DFT results

Formula & Functional & Remark & ΔE_rxn (electronic) [eV] & Gibbs reaction energy at 200 °C, all gases at 1 bar each [eV] & Gibbs reaction energy at 300 °C, all gases at 1 bar each [eV] & Gibbs reaction energy at 400 °C, all gases at 1 bar each [eV] \\
\hline
reaction 1/2 [RuCl2(CO)3]2(g) + 1/2 Si2H6(g) → Ru(s) + SiCl2(g) + 3 CO(g) + 3/2 H2(g) & optB88-vdW//rev-vdW-DF2 & this method missed its lab check, putting depositions too far uphill & 2.95 & -0.39 & -1.02 & -1.65 \\
reaction MoI4(g) + SiH4(g) → Mo(s) + SiI4(g) + 2 H2(g) & RPBE//rev-vdW-DF2 & this method missed its lab check, putting depositions too far uphill & -1.19 & -1.57 & -1.64 & -1.71 \\